Calculated properties

Within r2SCAN meta-GGA, a (001)-oriented surface of orthorhombic SrNbO$_{3}$ (5.7 Å thick film) is found to have a workfunction of 2.52 eV.
Within HSE06 hybrid DFT, the (110) surface of Y5CuGa4 (P4/mmm) (9.8 Å film) is found to have a workfunction of 3.42 eV.
Within rVV10, a sheet of Cu2MoCl6 (R3) (1 layer) is found to have a workfunction of 5.86 eV.
Within HSE03, a (010)-oriented surface of C54 RuAl$_{2}$ (12.0 Å thick film) (remark: doubtful) is found to have a workfunction of 4.80 eV.
Within r2SCAN meta-GGA, a slab model of the (110) surface of TaNbSi (thickness ≈ 9 Å, indexed as {112} in the underlying tetragonal cell, W substituted for the outermost Ta) is found to have a workfunction of 4.07 eV.
Within r2SCAN meta-GGA, a (110)-oriented surface of tetragonal Sc$_{2}$PtSn (P4/mmm) (4.6 Å thick film) is found to have a workfunction of 3.77 eV.
A (11-20)-oriented surface of hexagonal Ni$_{2}$SnSb (P-6m2) (3.9 Å thick film) was studied in HSE06 hybrid DFT, where its workfunction equals 4.65 eV.
A (001)-oriented surface of orthorhombic CaPd$_{2}$Sb (Pnma) (9.1 Å thick film) was studied in HSE06 hybrid DFT, where its workfunction equals 4.03 eV.